Calculated properties

TiTaNb5Ru7 (Amm2) by DFT (LDA) (remark: doubtful: it includes the strain energy of another functional's geometry) -> ΔE_f -0.25 eV/atom